Simulation summary

When Ca₃La₂MgPt₄ (space group C222, #21) is calculated with r²SCAN, the DOS near E_F (about ±0.4 eV) is 0.564 states/eV per atom and the enthalpy of mixing ΔH_mix from the I4/mmm end members Mg₂LaPt₂ and Ca₂LaPt₂ is 7.914 meV/atom.
When CoNiTe₄ (space group C2/m, #12) is calculated with PBEsol, the calculated bandgap is 0.0 eV.
We ran optB88-vdW on the (110) surface plane of Au₅CaLa₄ (space group P4/mmm, #123) (10.4 Å thick film) and found that its WF is 2.3 eV.
When the neutral point defect Srᵢ in Br₆Cs₂MnSr (space group P3̄m1, #164) (30 atoms/cell) is calculated with DD-r2SCANH (remark: doubtful), the calculated max. energy gap near E_F is 3.330 eV.
We ran HSE06 on the point defect Hg(Zn) in Bi₂MnO₆Zn (space group R3, #146) (site fraction 1/4) and found that its calculated max. energy gap near E_F is 1.948 eV, its calculated highest occupied to lowest unoccupied eigenvalue gap is 1.948 eV, its M_tot per cell is 12 μ_B and its maximum site-projected spin moment is 2.730 μ_B.
When the point defect Sn(As) (site 2 of 2) in As₄In₇P₃ (space group R3, #146) (site fraction 1/8) is calculated with r²SCAN (remark: doubtful), the energy of substitution is 1.8 eV.
When the neutral point defect Va(K) in H₆K₂NaRh (space group P3̄m1, #164) (30-atom supercell, referenced to the pure elements) is calculated with LAK (remark: doubtful: it includes the strain energy of another functional's geometry), the formation energy E_f is 3.6 eV.
When the (110) surface of Ti5In4Al (space group P4/mmm) (8.3 Å film) is calculated with PBEsol, the WF is 4.1 eV.